## 4H-SiC, magnesium-for-carbon substitution, lattice site of multiplicity 2 and Wyckoff letter a, bonded to 4 Si, bond lengths averaging 1.89 Å
DD-RSH-CAM results
distance between Mg and its nearest neighbor C in the +4 charge state: 2.12 Å
Δr(Mg) from the lattice site, q = +4: 1.06 Å
distance between Mg and its nearest neighbor C in the +3 charge state: 2.14 Å
Δr(Mg) from the lattice site, q = +3: 1.00 Å
distance between Mg and its nearest neighbor Si in the +2 charge state: 2.28 Å
Δr(Mg) from the lattice site, q = +2: 0.75 Å